- planar-constrained layered hexagonal phase of Al0.67Sc0.33N with 4.17% of the cations replaced by Be and 4.17% of the anions by O, zero pressure, one Al30Sc16Be2N46O2 SQS: DFT-PBEsol (remark: not checked against measurements) a-axis length 3.427 Å, c-axis lattice parameter 4.267 Å
- cubic (B1) Al0.75Sc0.25N with 12.5% Be on the cation sublattice and 4.17% compensating vacancies on the N sublattice, zero pressure, one Al30Sc12Be6N46 SQS: r2SCAN+rVV10 (remark: not checked against measurements) a-axis length 4.182 Å